Calculated properties

## gas-phase reaction TiCl3(NEt2) → TiCl2(NEt2) + Cl
ωB97M-V//PBE0-D3(BJ) results
bond dissociation enthalpy, ΔH_298: 388.1 kJ/mol
reaction Gibbs energy, ΔrG, at T = 298 K and p = 1 bar: 346 kJ/mol
reaction Gibbs energy, ΔrG, at T = 500 K and p = 1 bar: 318 kJ/mol
reaction Gibbs energy, ΔrG, at T = 700 K and p = 1 bar: 290 kJ/mol

## the gas-phase reaction Hf(OtBu)4 → Hf(OtBu)3 + OtBu
PBE0-D3(BJ) results
remark: not checked against measurements
bond dissociation enthalpy, ΔH_298: 482.9 kJ/mol
reaction entropy at 298 K and 1 bar: 187 J/(mol K)

## gas-phase reaction Ru(cod)(CO)3 → Ru(cod)(CO)2 + CO, cod: 1,5-cyclooctadiene
r²SCAN-D4//PBE0-D3(BJ) results
remark: this method missed its lab check
bond dissociation enthalpy, ΔH_298: 149.2 kJ/mol

## gas-phase reaction CI → C + I
r²SCAN-D4//PBE0-D3(BJ) results
bond dissociation enthalpy, ΔH_298: 283.4 kJ/mol

## gas-phase reaction Li(mmp) → Li + mmp, mmp: 1-methoxy-2-methyl-2-propoxo
CCSD(T)//PBE0-D3(BJ) results
remark: not checked against measurements
bond dissociation enthalpy, ΔH_298: 428.4 kJ/mol

## gas-phase reaction GaEt3(NH3) → GaEt3 + NH3
ωB97M-V//PBE0-D3(BJ) results
remark: this method missed its lab check
bond dissociation enthalpy, ΔH_298: 66.4 kJ/mol
reaction Gibbs energy, ΔrG, at T = 298 K and p = 1 bar: 26 kJ/mol
reaction Gibbs energy, ΔrG, at T = 500 K and p = 1 bar: -1 kJ/mol
reaction Gibbs energy, ΔrG, at T = 700 K and p = 1 bar: -28 kJ/mol

## gas-phase reaction Fe(guan)3 → Fe(guan)2 + guan, guan: N,N'-diisopropyl-2-dimethylamidoguanidinato
ωB97M-V//PBE0-D3(BJ) results
remark: not checked against measurements; a ground state's spin is unsure
bond dissociation enthalpy, ΔH_298: 170.6 kJ/mol
reaction Gibbs energy, ΔrG, at T = 298 K and p = 1 bar: 91 kJ/mol
reaction Gibbs energy, ΔrG, at T = 500 K and p = 1 bar: 39 kJ/mol
reaction Gibbs energy, ΔrG, at T = 700 K and p = 1 bar: -11 kJ/mol

## gas-phase reaction MgCpMe → MgCp + Me
CCSD(T)//PBE0-D3(BJ) results
remark: not checked against measurements
bond dissociation enthalpy, ΔH_298: 270.1 kJ/mol

## gas-phase reaction InH2(NHtBu) → InH2 + NHtBu
ωB97M-V//PBE0-D3(BJ) results
remark: not checked against measurements
bond dissociation enthalpy, ΔH_298: 298.5 kJ/mol
reaction Gibbs energy, ΔrG, at T = 298 K and p = 1 bar: 247 kJ/mol
reaction Gibbs energy, ΔrG, at T = 500 K and p = 1 bar: 211 kJ/mol
reaction Gibbs energy, ΔrG, at T = 700 K and p = 1 bar: 176 kJ/mol

## gas-phase reaction InH3(OMe2) → InH3 + Me2O
r²SCAN-D4//PBE0-D3(BJ) results
remark: this method missed its lab check
bond dissociation enthalpy, ΔH_298: 58.0 kJ/mol

## gas-phase reaction SbCl3(NCMe) → SbCl3 + MeCN, NCMe: acetonitrile
ωB97M(2)//PBE0-D3(BJ) results
remark: not checked against measurements; a ligand is only loosely held
bond dissociation enthalpy, ΔH_298: 27.9 kJ/mol

## gas-phase reaction MoFCl4 → MoFCl3 + Cl
ωB97M-V//PBE0-D3(BJ) results
bond dissociation enthalpy, ΔH_298: 190.1 kJ/mol
reaction Gibbs energy, ΔrG, at T = 298 K and p = 1 bar: 148 kJ/mol
reaction Gibbs energy, ΔrG, at T = 500 K and p = 1 bar: 119 kJ/mol
reaction Gibbs energy, ΔrG, at T = 700 K and p = 1 bar: 91 kJ/mol

## gas-phase reaction ZnMeEt → ZnEt + Me
r²SCAN-D4//PBE0-D3(BJ) results
remark: the same calculation in ωB97M-V missed its lab check
bond dissociation enthalpy, ΔH_298: 280.9 kJ/mol

## gas-phase reaction WO → W + O
ωB97M-V//PBE0-D3(BJ) results
remark: not checked against measurements; spin-orbit coupling is treated only roughly; a ground state's spin is unsure
bond dissociation enthalpy, ΔH_298: 690.9 kJ/mol
reaction Gibbs energy, ΔrG, at T = 298 K and p = 1 bar: 656 kJ/mol
reaction Gibbs energy, ΔrG, at T = 500 K and p = 1 bar: 632 kJ/mol
reaction Gibbs energy, ΔrG, at T = 700 K and p = 1 bar: 608 kJ/mol

## gas-phase reaction Zr(NMe2)4(PH3) → Zr(NMe2)4 + PH3
ωB97M-V//PBE0-D3(BJ) results
remark: not checked against measurements
bond dissociation enthalpy, ΔH_298: 16.7 kJ/mol
reaction Gibbs energy, ΔrG, at T = 298 K and p = 1 bar: -27 kJ/mol
reaction Gibbs energy, ΔrG, at T = 500 K and p = 1 bar: -58 kJ/mol
reaction Gibbs energy, ΔrG, at T = 700 K and p = 1 bar: -87 kJ/mol

## the gas-phase reaction Mo(OH)6 → Mo(OH)5 + OH
PBE0-D3(BJ) results
remark: not checked against measurements
bond dissociation enthalpy, ΔH_298: 205.5 kJ/mol
reaction entropy at 298 K and 1 bar: 185 J/(mol K)